Simulation summary

PBEsol on rescaled r²SCAN geometries run on Ti2CN [I41/amd], B migration by the interstitial mechanism (remark: not checked against measurements) finished: 3D migration energy barrier E_m without zero-point correction = 1.40 eV, 3D diffusion barrier with r2SCAN zero-point correction = 1.38 eV
PBEsol on rescaled r²SCAN geometries run on cubic C1 Hf1 [Fm-3m, #225], interstitial F diffusion, in its equilibrium configuration F kicks out a host C atom and occupies its site (remark: not checked against measurements; reaching this path from the most stable site may cost more) finished: 3D migration energy barrier E_m without zero-point correction = 2.91 eV, 3D diffusion barrier with r2SCAN zero-point correction = 2.93 eV
RPBE on rescaled r²SCAN geometries run on cubic Ta [Im-3m, #229], interstitial S diffusion (remark: not checked against measurements) finished: 3D migration energy barrier E_m without zero-point correction = 1.13 eV, 3D diffusion barrier with r2SCAN zero-point correction = 1.10 eV
PBEsol on rescaled r²SCAN geometries run on tetragonal N1 Ti2 [P42/mnm, #136], interstitial Cl diffusion, in its equilibrium configuration Cl kicks out a host N atom and occupies its site (remark: not checked against measurements; the lowest interstitial has a host atom off its site, which may take a high barrier to reach; in the undisturbed crystal it would dissolve less, bind to vacancies more strongly and perhaps move faster; reaching this path from the most stable site may cost more) finished: 3D migration energy barrier E_m without zero-point correction = 2.81 eV, 3D diffusion barrier with r2SCAN zero-point correction = 2.80 eV